First-principles data

NiPd₂RuSi₄ in Pm / r2SCAN meta-GGA / mass density: 7.360 g/cc / average nearest-neighbor distance: 2.368 Å / length of lattice vector a: 8.358 Å / lattice parameter b: 3.150 Å / c-axis lattice parameter: 8.360 Å / conventional-cell β: 96.17 deg
FeLaBaSbO₆ in Cm / r2SCAN meta-GGA / mass density: 6.818 g/cc / average nearest-neighbor distance: 2.107 Å / length of lattice vector a: 9.935 Å / lattice parameter b: 5.757 Å / c-axis lattice parameter: 5.701 Å / conventional-cell β: 124.8 deg